When Mo(N(CH3)2)3 adsorbed on Si-terminated tetragonal MoSi2(112) is calculated with rev-vdW-DF2, the shortest bond from adsorbate Mo to surface Si is 2.42 Å, the shortest bond from adsorbate Mo to surface Mo is 3.19 Å, the shortest bond from adsorbate N to surface Si is 1.82 Å, the longest Mo-N bond length within the adsorbate is 2.48 Å and the C-N bond length within the adsorbate is 1.47 Å.